Simulation summary

LaZnP in Cmcm, #63 was studied in r2SCAN, where its unit-cell parameter a equals 4.058 Å, its b lattice parameter equals 7.024 Å, its c-axis lattice parameter equals 8.806 Å, its theoretical density equals 6.225 g/cm3, its ⟨dNN⟩ equals 2.632 Å and its avg. distance from P to its 3 NNs equals 2.342 Å.
Within PBEsol, TaCuAg in P4/nmm, #129 is found to have a Drude plasma energy ħω_p averaged over directions of 5.447 eV, an intraband plasma frequency ωp (E ∥ ab) of 5.964 eV, a ħω_p,c of 4.227 eV, an orientation-averaged ρλ product of 11.09 10⁻¹⁶ Ω m², a basal-plane ρλ of 9.138 10⁻¹⁶ Ω m² and a ρ0λ along c of 19.35 10⁻¹⁶ Ω m².
Within LDA, Ga₈PAs₇ in R3m, #160 (remark: doubtful: it includes the strain energy of another functional's geometry) is found to have an E_form of -0.34 eV per atom.
SrPd₂Ga₃ in P6/mmm, #191 was studied in r2SCAN, where its unit-cell parameter a equals 5.529 Å, its c-axis lattice parameter equals 4.219 Å, its theoretical density equals 7.577 g/cm3 and its ⟨dNN⟩ equals 2.736 Å.
Within MS0, Mg₅Si in P-62m, #189 is found to have a cell volume per atom of 20.8 Å³/atom.
Ga₂Al₃O₈ in C2/m, #12 was studied in LDA, where its cell volume per atom equals 9.5 Å³/atom.
Within N12-SX, La₂InGe in Fm-3m, #225 is found to have an average DOS within approximately ±0.2 eV of the Fermi level of 0.561 states/eV per atom and an average Fermi velocity of 5.934 10⁵ m/s.
Within HSE06, HfZr2TiN4 in P-6m2 is found to have a computed band gap Eg of 0.00 eV.
In₂Ga₂STeSe₂ in Pm, #6 was studied in MGGAC, where its hole effective mass (harmonic mean over directions) equals 0.441 m0.
scandium trialuminide in R-3m, #166 was studied in PET-OMAD-S (machine-learned potential), where its isotropic shear modulus μ (Hill approximation) equals 62.31 GPa, its Young's modulus (Voigt–Reuss–Hill average) equals 149.4 GPa, its C11 equals 167.6 GPa, its C12 equals 41.57 GPa, its C13 equals 39.05 GPa and its C33 equals 169.2 GPa. Measurements on ScAl3 (L1_2, Pm-3m) find a shear modulus of 68 GPa (298 K) and a Young's modulus of 166 GPa (298 K).
K₃TaTe₄ in I-43m, #217 was studied in PBEsol, where its hole effective mass (harmonic mean over directions) equals 0.635 m0, its C11 equals 28.45 GPa, its C12 equals 6.11 GPa and its C44 equals -1.67 GPa.
Sr₂LaTaSe₆ in R-3, #148 was studied in r²SCAN+D3(BJ)-ATM, where its lowest optical-branch frequency at the BZ center (negative for an imaginary mode) equals 40.49 1/cm.
K₂HfH₆ in P-62m, #189 (+1.5% biaxial strain parallel to (0001), zero out-of-plane strain) was studied in r2SCAN, where its static relative permittivity equals 7.2.
Cd3HgSe2STe in Cm was studied in Stillinger-Weber (force field), where its isotropic shear modulus μ (Hill approximation) equals 26.47 GPa, its Young's modulus (Voigt–Reuss–Hill average) equals 67.80 GPa, its frequency of the highest optical mode at Γ in the computed cell equals 347.5 1/cm, its formation energy referenced to the Cm phases of Cd₃HgSe₃Te and Cd₃HgS₃Te equals 5.117 meV atom⁻¹, its Poisson's ratio (Hill) equals 0.281 and its longitudinal sound speed in the polycrystalline material equals 3.727 km s⁻¹.
Within GW (G0W0 from HSE06), Sc5Ga3N8 in Pmmm (on the lattice of Sc5In3N8) is found to have a computed band gap Eg of 1.94 eV.
CrCu₃Te₃Se in R3m, #160 was studied in PBEsol+DMFT, where its computed band gap Eg equals 0.00 eV.